Calculated properties

[harmonic transition-state theory on r2SCAN+rVV10//rev-vdW-DF2] Al(iPr-amd)Cl2* → AlCl2* + iPr-amd* on the Al-terminated NiAl(100) surface, iPr-amd: N,N'-diisopropylacetamidinate (remark: the same calculation in rev-vdW-DF2 missed its lab check on barriers; the barrier may be far too high, as the path may not begin at the reactant's lowest pose): log10 k_fwd (s⁻¹) at 200 °C = 6.0, log10 k_fwd (s⁻¹) at 300 °C = 7.4, log10 k_fwd (s⁻¹) at 400 °C = 8.3, log10(k_rev/s⁻¹) at 300 °C, per site at unit coverages = 5.2, log10 of the reactive sticking coefficient at 300 °C = 0.0
[harmonic transition-state theory on r2SCAN+rVV10//rev-vdW-DF2] H-transfer step from adsorbed CoH(PF3)4 to the Co(0001) surface, CoH(PF3)4* → Co(PF3)4* + H* (remark: the same calculation in rev-vdW-DF2 missed its lab check on barriers; it probably has a faster way to split): log10 k_fwd (s⁻¹) at 200 °C = 11.2, log10 k_fwd (s⁻¹) at 300 °C = 11.5, log10 k_fwd (s⁻¹) at 400 °C = 11.8, log10(k_rev/s⁻¹) at 300 °C, per site at unit coverages = 3.1, log10 of the reactive sticking coefficient at 300 °C = -0.2
[harmonic transition-state theory on optB88-vdW//rev-vdW-DF2] reaction Al(CH3)(Cp)* → Al(CH3)* + (Cp)* on Al/Cu-terminated θ-CuAl2(101) (remark: the same calculation in rev-vdW-DF2 missed its lab check on barriers): log10 k_fwd (s⁻¹) at 200 °C = 10.1, log10 k_fwd (s⁻¹) at 300 °C = 10.5, log10 k_fwd (s⁻¹) at 400 °C = 10.8, log10(k_rev/s⁻¹) at 300 °C, per site at unit coverages = 10.5
[harmonic transition-state theory on rev-vdW-DF2] reaction Ni(CH2CHCH2)* → Ni* + CH2CHCH2* on Ni/Si-terminated NiSi(010) (axes b < a < c) (remark: this method missed its lab check on barriers; only an estimate, as no saddle converged): log10 k_fwd (s⁻¹) at 200 °C = 5.2, log10 k_fwd (s⁻¹) at 300 °C = 6.6, log10 k_fwd (s⁻¹) at 400 °C = 7.6, log10(k_rev/s⁻¹) at 300 °C, per site at unit coverages = 7.0
[harmonic transition-state theory on optB88-vdW//rev-vdW-DF2] the reaction CCCO* → C2* + CO* on Rh(100) (remark: the same calculation in rev-vdW-DF2 missed its lab check on barriers): log10 k_fwd (s⁻¹) at 200 °C = 7.3, log10 k_fwd (s⁻¹) at 300 °C = 8.3, log10 k_fwd (s⁻¹) at 400 °C = 9.1, log10(k_rev/s⁻¹) at 300 °C, per site at unit coverages = 3.5
[harmonic transition-state theory on r2SCAN+rVV10//rev-vdW-DF2] H-transfer step from adsorbed AlHF to the Pt(111) surface, AlHF* → AlF* + H* (remark: the same calculation in rev-vdW-DF2 missed its lab check on barriers; the saddle is mainly another motion than the bond's breaking): log10 k_fwd (s⁻¹) at 200 °C = 11.9, log10 k_fwd (s⁻¹) at 300 °C = 12.0, log10 k_fwd (s⁻¹) at 400 °C = 12.1, log10(k_rev/s⁻¹) at 300 °C, per site at unit coverages = -1.8
[harmonic transition-state theory on rev-vdW-DF2] dissociation step *Ti(CH3)Cl → *TiCl + *CH3 on the (0001) facet of Ti5Si3 terminated by both Si and Ti (remark: this method missed its lab check on barriers; the program warned about an electronic state): log10 k_fwd (s⁻¹) at 200 °C = 6.4, log10 k_fwd (s⁻¹) at 300 °C = 7.5, log10 k_fwd (s⁻¹) at 400 °C = 8.2, log10(k_rev/s⁻¹) at 300 °C, per site at unit coverages = 3.2
[harmonic transition-state theory on rev-vdW-DF2] SiFI3* → SiI3* + F* on Si-terminated HfSi(210) (b < c < a) (remark: this method missed its lab check on barriers; an adsorbate has partly split; it probably has a faster way to split): log10 k_fwd (s⁻¹) at 200 °C = -2.2, log10 k_fwd (s⁻¹) at 300 °C = 0.4, log10 k_fwd (s⁻¹) at 400 °C = 2.2, log10(k_rev/s⁻¹) at 300 °C, per site at unit coverages = -4.7
[harmonic transition-state theory on r2SCAN+rVV10//rev-vdW-DF2] Cl transfer to the surface (MoCl5* → MoCl4* + Cl*) on the Si-terminated Mo3Si(110) slab with a preadsorbed Mo layer of 17.7 atoms nm⁻², surface cell area 1.35 nm² (remark: the same calculation in rev-vdW-DF2 missed its lab check on clean surfaces' barriers; an adsorbed state may be short-lived; it may split as it lands; may be too fast, as any rise to the separated fragments isn't counted; a reactant or product has no intact minimum; further bonds break past the saddle): log10 k_fwd (s⁻¹) at 200 °C = 12.1, log10 k_fwd (s⁻¹) at 300 °C = 12.2, log10 k_fwd (s⁻¹) at 400 °C = 12.3
[harmonic transition-state theory on rev-vdW-DF2] reaction Ru(Me-amd)2(CO)2* → Ru(CH3NC(CH3)NCH2)(Me-amd)(CO)2* + H* on Ru(0001) precovered with 7.5 O per nm², 1.59 nm² cell, Me-amd: N,N'-dimethylacetamidinate (remark: this method missed its lab check on clean surfaces' barriers; may be too fast, as any rise to the separated fragments isn't counted): log10 k_fwd (s⁻¹) at 200 °C = 9.2, log10 k_fwd (s⁻¹) at 300 °C = 9.9, log10 k_fwd (s⁻¹) at 400 °C = 10.3, log10 γ (reaction probability per gas-phase collision with the surface, no blocking by the layer, 300 °C) = 0.0
[harmonic transition-state theory on optB88-vdW//rev-vdW-DF2] H2* → 2 H* on Al/Sc-terminated Al3Sc(111) with 8.6 CH3 per nm² preadsorbed, surface cell area 1.16 nm² (remark: the same calculation in rev-vdW-DF2 missed its lab check on clean surfaces' barriers): log10 k_fwd (s⁻¹) at 200 °C = 3.7, log10 k_fwd (s⁻¹) at 300 °C = 4.7, log10 k_fwd (s⁻¹) at 400 °C = 5.4, log10(k_rev/s⁻¹) at 300 °C, per site at unit coverages = 2.5, log10 γ (reaction probability per gas-phase collision with the surface, no blocking by the layer, 300 °C) = -6.5
[harmonic transition-state theory on RPBE//rev-vdW-DF2] reaction Ru(acac)3* → Ru(CH3C(O)CHC(CH2)O)(acac)2* + H* on Al/Ru-terminated RuAl(110), acac: acetylacetonate (remark: the barrier may be far too high, as the path may not begin at the reactant's lowest pose): log10 k_fwd (s⁻¹) at 200 °C = 6.9, log10 k_fwd (s⁻¹) at 300 °C = 7.9, log10 k_fwd (s⁻¹) at 400 °C = 8.5, log10(k_rev/s⁻¹) at 300 °C, per site at unit coverages = 5.7, log10 of the reactive sticking coefficient at 300 °C = -14.6
[harmonic transition-state theory on RPBE//rev-vdW-DF2] reaction Ir(EtCp)(cod)* → Ir(EtCp)* + cod* on Ir(111) precovered with 5.6 NH per nm², 1.61 nm² cell, cod: 1,5-cyclooctadiene (remark: the layer has a lower arrangement that the search missed; the search may have missed a lower arrangement of the layer; the path may rise further; only an estimate, as no saddle converged; may be too fast, as any rise to the separated fragments isn't counted; DFT didn't follow the whole path; the reactant is unbound in this method, so this means little): log10 k_fwd (s⁻¹) at 200 °C = -11.3, log10 k_fwd (s⁻¹) at 300 °C = -7.0, log10 k_fwd (s⁻¹) at 400 °C = -3.9
[harmonic transition-state theory on rev-vdW-DF2] the reaction CN* → C* + N* on Al-terminated D023-ZrAl3(110) (remark: this method missed its lab check on barriers): log10 k_fwd (s⁻¹) at 200 °C = 0.2, log10 k_fwd (s⁻¹) at 300 °C = 2.3, log10 k_fwd (s⁻¹) at 400 °C = 3.8, log10(k_rev/s⁻¹) at 300 °C, per site at unit coverages = -2.2
[harmonic transition-state theory on r2SCAN+rVV10//rev-vdW-DF2] the reaction Co(EtCp)2* → Co(EtCp)* + (EtCp)* on Si-terminated CoSi2(111) precovered with 2.7 N(CH3)2 per nm², 1.49 nm² cell (remark: the same calculation in rev-vdW-DF2 missed its lab check on clean surfaces' barriers; may be too fast, as any rise to the separated fragments isn't counted): log10 k_fwd (s⁻¹) at 200 °C = -13.5, log10 k_fwd (s⁻¹) at 300 °C = -9.1, log10 k_fwd (s⁻¹) at 400 °C = -5.9, log10 γ (reaction probability per gas-phase collision with the surface, no blocking by the layer, 300 °C) = -15.9
[harmonic transition-state theory on RPBE//rev-vdW-DF2] Ta(CH3O)5* → Ta(CH3O)4* + CH3O* on the N-terminated ε-TaN(10-11) surface: log10 k_fwd (s⁻¹) at 200 °C = 10.1, log10 k_fwd (s⁻¹) at 300 °C = 10.6, log10 k_fwd (s⁻¹) at 400 °C = 10.9, log10(k_rev/s⁻¹) at 300 °C, per site at unit coverages = 0.5, log10 of the reactive sticking coefficient at 300 °C = 0.0
[harmonic transition-state theory on RPBE//rev-vdW-DF2] the reaction Al(C2H5)(Cp)* → Al(C2H5)* + (Cp)* on Al/Rh-terminated RhAl(110) (remark: an adsorbate's ring lies on the surface, and has nearly left its metal): log10 k_fwd (s⁻¹) at 200 °C = 11.4, log10 k_fwd (s⁻¹) at 300 °C = 11.8, log10 k_fwd (s⁻¹) at 400 °C = 12.1
[harmonic transition-state theory on r2SCAN+rVV10//rev-vdW-DF2] breakdown of CH3OH* into CH3* and OH* on an Mo(321) surface carrying a preadsorbed I layer of 6.3 atoms per nm², surface cell area 1.11 nm² (remark: the same calculation in rev-vdW-DF2 missed its lab check on clean surfaces' barriers; a structure isn't fully relaxed; the program warned about an electronic state): log10 k_fwd (s⁻¹) at 200 °C = 3.3, log10 k_fwd (s⁻¹) at 300 °C = 5.2, log10 k_fwd (s⁻¹) at 400 °C = 6.6, log10(k_rev/s⁻¹) at 300 °C, per site at unit coverages = -8.4, log10 γ (reaction probability per gas-phase collision with the surface, no blocking by the layer, 300 °C) = -4.1
[harmonic transition-state theory on rev-vdW-DF2] reaction Al(hfac)(CH3)2* → Al(CH3)2* + hfac* on Al/Cu-terminated η2-CuAl(001) (axes b < c < a), hfac: hexafluoroacetylacetonate (remark: this method missed its lab check on barriers; the path may rise further; a lower path, on which other bonds change too, may exist; only an estimate, as no saddle converged): log10 k_fwd (s⁻¹) at 200 °C = 2.4, log10 k_fwd (s⁻¹) at 300 °C = 4.4, log10 k_fwd (s⁻¹) at 400 °C = 5.8, log10(k_rev/s⁻¹) at 300 °C, per site at unit coverages = 10.2, log10 of the reactive sticking coefficient at 300 °C = 0.0
[harmonic transition-state theory on optB88-vdW//rev-vdW-DF2] C2H5(ads) → CH3CH(ads) + H(ads) on HfN(100) with mixed Hf/N termination (remark: the same calculation in rev-vdW-DF2 missed its lab check on barriers): log10 k_fwd (s⁻¹) at 200 °C = -0.7, log10 k_fwd (s⁻¹) at 300 °C = 1.7, log10 k_fwd (s⁻¹) at 400 °C = 3.4, log10(k_rev/s⁻¹) at 300 °C, per site at unit coverages = 7.0
[harmonic transition-state theory on r2SCAN+rVV10//rev-vdW-DF2] Mo(CO)5* dissociation to Mo(CO)4* + CO* on Mo5Si3(110)-Si (remark: the same calculation in rev-vdW-DF2 missed its lab check on barriers; a ligand is bound by another atom than usual): log10 k_fwd (s⁻¹) at 200 °C = 4.5, log10 k_fwd (s⁻¹) at 300 °C = 6.1, log10 k_fwd (s⁻¹) at 400 °C = 7.1
[harmonic transition-state theory on rev-vdW-DF2] H2* → 2 H* on Al/Ir-terminated IrAl(110) with 2.9 N(CH3)2 per nm² preadsorbed, surface cell area 1.02 nm² (remark: this method missed its lab check on clean surfaces' barriers; the saddle is mainly another motion than the bond's breaking): log10 k_fwd (s⁻¹) at 200 °C = 9.7, log10 k_fwd (s⁻¹) at 300 °C = 10.0, log10 k_fwd (s⁻¹) at 400 °C = 10.3, log10(k_rev/s⁻¹) at 300 °C, per site at unit coverages = 0.1, log10 γ (reaction probability per gas-phase collision with the surface, no blocking by the layer, 300 °C) = -1.8
[harmonic transition-state theory on optB88-vdW//rev-vdW-DF2] Al–N(CH3)2 bond scission in adsorbed Al(N(CH3)2)2(EtCp) giving Al(N(CH3)2)(EtCp)* + N(CH3)2* on Ni2Al3(10-11) with Al termination (remark: the same calculation in rev-vdW-DF2 missed its lab check on barriers; an adsorbate's ring lies on the surface, and has nearly left its metal; the barrier may be far too high, as the path may not begin at the reactant's lowest pose): log10 k_fwd (s⁻¹) at 200 °C = 5.0, log10 k_fwd (s⁻¹) at 300 °C = 6.5, log10 k_fwd (s⁻¹) at 400 °C = 7.6
[harmonic transition-state theory on optB88-vdW//rev-vdW-DF2] NbCl5* + H* → NbCl4* + HCl* step on Si-terminated NbSi2(10-12) bearing a H precoverage of 9.8 atoms per nm², surface cell area 1.53 nm² (remark: the same calculation in rev-vdW-DF2 missed its lab check on clean surfaces' barriers; the surface itself rearranges; the layer rearranges into a higher form than its reference, and a lower one may exist; may be too fast, as any rise to the separated fragments isn't counted): log10 of the forward rate coefficient in s⁻¹ per surface site at 200 °C, for unit coverages of the reactants = -3.4, log10 of the forward rate coefficient in s⁻¹ per surface site at 300 °C, for unit coverages of the reactants = -0.4, log10 of the forward rate coefficient in s⁻¹ per surface site at 400 °C, for unit coverages of the reactants = 1.7
[harmonic transition-state theory on RPBE//rev-vdW-DF2] O-transfer step from adsorbed OCFO to the Cu(111) surface, OCFO* → CFO* + O*: log10 k_fwd (s⁻¹) at 200 °C = -10.5, log10 k_fwd (s⁻¹) at 300 °C = -6.5, log10 k_fwd (s⁻¹) at 400 °C = -3.7, log10(k_rev/s⁻¹) at 300 °C, per site at unit coverages = 6.1
[harmonic transition-state theory on RPBE//rev-vdW-DF2] decomposition of surface-bound SiBr2I2 to surface-bound SiBr2I and I on Si-terminated ZrSi2(021) (c < a < b) (remark: the reactant is unbound in this method, so this means little): log10 k_fwd (s⁻¹) at 200 °C = 12.0, log10 k_fwd (s⁻¹) at 300 °C = 12.0, log10 k_fwd (s⁻¹) at 400 °C = 12.1
[harmonic transition-state theory on optB88-vdW//rev-vdW-DF2] elementary step Ti(C6H6)2* → Ti(C6H6)* + C6H6* on the Si-terminated C54-TiSi2(111) slab bearing 13.2 H per nm², surface cell area 1.82 nm² (remark: the same calculation in rev-vdW-DF2 missed its lab check on clean surfaces' barriers; the surface itself rearranges; the layer rearranges into a lower form than its reference; the layer has a lower arrangement that the search missed; counts from the reactant's rearranged layer; the search may have missed a lower arrangement of the layer; may include a further rebuilding of the surface; DFT didn't follow the whole path; the saddle is mainly another motion than the bond's breaking; may be too fast, as any rise to the separated fragments isn't counted): log10 k_fwd (s⁻¹) at 200 °C = 4.6, log10 k_fwd (s⁻¹) at 300 °C = 5.8, log10 k_fwd (s⁻¹) at 400 °C = 6.7
[harmonic transition-state theory on r2SCAN+rVV10//rev-vdW-DF2] reaction Ru(cyclo[C(CHCH3)CHCHCHCH])* → Ru* + cyclo[C(CHCH3)CHCHCHCH]* on Ru/Si-terminated CsCl-type RuSi(110) precovered with 12.3 Si per nm², surface cell area 0.97 nm² (remark: the same calculation in rev-vdW-DF2 missed its lab check on clean surfaces' barriers; the surface itself rearranges): log10 k_fwd (s⁻¹) at 200 °C = 0.3, log10 k_fwd (s⁻¹) at 300 °C = 2.7, log10 k_fwd (s⁻¹) at 400 °C = 4.4, log10(k_rev/s⁻¹) at 300 °C, per site at unit coverages = 0.4